Simulation summary

formula, symmetry, system, experiment, functional, remark, result
TaWTe4, "P-6m2, no. 187", "Fe_W, 1-in-4 replacement", -, GGA-PBE, -, density of states within about 0.4 eV of the Fermi energy 0.517 states/eV per atom; spin polarisation in the vicinity of the Fermi level 14.83 %; total spin moment ms of the cell 1.532 Bohr magnetons; highest spin magnetic moment among all atomic sites 2.050 Bohr magnetons
FeCo4, I4/mmm, -, -, GGA-PBEsol, -, "speed of sound (shear waves, polycrystal) 3.303 km s⁻¹; θD from elastic constants 501.2 K"
ordered AlP0.25As0.75, "R3m, no. 160", "Ga_Al (site 1 of 4), +3% (0001) biaxial strain ({111} of the parent cubic lattice), 1 out of 16 replaced", -, GGA-PBEsol, -, lattice constant a 4.097 Å; cell length c 38.38 Å; average distance from the impurity site to the 4 nearest atoms 2.464 Å; atomic volume change ΔΩ/Ω0 -0.018 %
face-centered cubic Pd, -, "(111)-oriented surface, film thickness 9.0 Å", -, LDA, -, density of states within about 0.2 eV of the Fermi energy 2.183 states/eV per atom
wurtzite MgTe, "P63mc, no. 186", "(10-10)-oriented surface, film thickness 15.8 Å", -, PBE+D3(BJ), -, surface formation energy 0.48 J/m2
ordered W0.5Mo0.5Si2, "C2/m, no. 12", -, -, WC, -, density of states within about 0.4 eV of the Fermi energy 0.119 states/eV per atom
PdSi, P213, "(001) surface, 7.2 Å film", -, GGA-PBEsol, -, average nearest-neighbor distance 2.453 Å; film thickness t from the outermost nuclear positions 5.530 Å; minimum interatomic distance 2.399 Å
V2CSi, "R-3m, no. 166", "(11-20)-oriented surface, film thickness 5.7 Å", -, r²SCAN, -, surface formation energy 2.37 J/m2
ordered Ga0.75Al0.25As, "Pmm2, no. 25", "Zn_Al, 1-in-4 replacement", "Ga0.75Al0.25As (alloy, F-43m): band gap = 1.81 eV (film, 300 K, direct, reflectivity)", PBE+D3(BJ), -, computed largest energy gap near the Fermi level 0.672 eV; computed ε(lowest unoccupied) − ε(highest occupied) 0.000 eV
Nb2C, Pnma, "(100) surface, 21.7 Å film", -, GGA-PBE, doubtful: it includes the strain energy of another functional's geometry, surface formation energy 3.13 J/m2
rock-salt MgO, -, "V_Mg⁰, 32-atom supercell, O-rich conditions", -, SevenNet-0 (machine-learned potential), doubtful: it includes the strain energy of another functional's geometry, formation energy E_f 2.62 eV
WTi3CN, "Imm2, no. 44", "(010)-oriented surface, film thickness 8.6 Å", -, GGA-PBE, -, density of states within about 0.2 eV of the Fermi energy 0.798 states/eV per atom